{"compound": "strontium iodide", "space_group": "R-3m, rhombohedral", "system": "isolated sheet, 1 layer", "method": "HISS", "electron affinity [eV]": 2.25}
{"compound": "ordered ZrI2.5Cl0.5", "space_group": "Amm2, orthorhombic", "method": "HSE06+D3(BJ)", "formation energy [eV/atom]": -1.53}
{"compound": "BaSr2Te3", "space_group": "C2/c, monoclinic", "method": "DFT (r2SCAN)", "volume [Å³/atom]": 39.8}
{"compound": "ScZr2N3", "space_group": "P-3m1, trigonal", "system": "(10-10) slab, 8.3 Å film", "method": "DFT (r2SCAN)", "theoretical band gap [eV]": 0.00}
{"compound": "ScPtCu", "space_group": "I4mm, tetragonal", "system": "(100) slab, 8.4 Å film", "method": "MVS", "density of states within about 0.2 eV of the Fermi level [states/eV per atom]": 0.415}
{"compound": "Nb2WMo8", "space_group": "C2/m, monoclinic", "system": "(001) slab, 6.8 Å film", "method": "DFT (r2SCAN)", "surface energy [J/m2]": 3.32}
{"compound": "Pt2SSe2Te", "space_group": "Cm", "system": "N substituting for S (site 1 of 2), 1 in 6", "method": "r2SCAN+D3(BJ)", "substitution energy [eV]": 3.82}
{"compound": "PtPS", "space_group": "P213, cubic", "method": "DFT (PBEsol)", "formation energy [eV/atom]": -0.53}
{"compound": "Ag2HgSnS3Te", "space_group": "Cm", "system": "neutral Sn vacancy, 32-atom cell, from the pure elements", "method": "DFT (r2SCAN)", "formation energy [eV]": 2.40}
{"compound": "NaCuBrI", "space_group": "P3m1, trigonal", "system": "(11-20) slab, 10.8 Å film", "method": "HISS", "electron affinity [eV]": 2.22}
{"compound": "iron tetrachloride", "space_group": "Cmmm, orthorhombic", "system": "neutral Cl vacancy (1-fold site), 40-atom cell", "method": "hybrid DFT (HSE06)", "theoretical widest gap near the Fermi level [eV]": 0.779, "theoretical gap between filled and empty levels [eV]": 0.779, "net spin moment of the cell [μB]": 3, "largest spin moment on one atom [μB]": 4.011}
{"compound": "Ba2SrRu3O9", "space_group": "R-3m, rhombohedral", "method": "MS1", "remark": "doubtful: it includes the strain energy of another functional's geometry", "energy of mixing from BaRuO3 and SrRuO3 in the R-3m structure [meV/atom]": 3.206}